DFT results

NiPtZr$_{2}$ (P2$_{1}$/m, monoclinic) was studied in DFT (PBE), where its a equals 5.399 Å, its lattice parameter b equals 4.206 Å, its unit-cell edge length c equals 6.752 Å, its crystal density equals 9.965 g/cm³, its avg. NN distance r$_{NN}$ equals 2.721 Å and its β (conventional cell) equals 108.5 deg.
Within r2SCAN+D3(BJ), HfS$_{4}$Zr (C2/m, monoclinic) is found to have an a of 13.29 Å, a lattice parameter b of 3.645 Å, a unit-cell edge length c of 6.313 Å, a crystal density of 4.908 g/cm³, an avg. NN distance r$_{NN}$ of 2.539 Å and a β (conventional cell) of 118.3 deg.
Within PBE+D3(BJ), S-site As (site 2 of 2) in S$_{2}$Se$_{4}$Zr$_{3}$ (R3, rhombohedral) (substituted fraction x = 1/8) is found to have an a of 6.397 Å, a unit-cell edge length c of 17.81 Å, an average bond length at the dopant site (3 nearest neighbors) of 2.651 Å and a change in cell volume per atom of -0.822 %.
Ga substituting for Si (site 2 of 2) in HfZrSi2O8 (I-4m2) (16.7% Ga) was studied in DFT (PBEsol), where its a equals 6.608 Å, its unit-cell edge length c equals 6.066 Å, its average bond length at the dopant site (4 nearest neighbors) equals 1.797 Å and its change in cell volume per atom equals 1.907 %.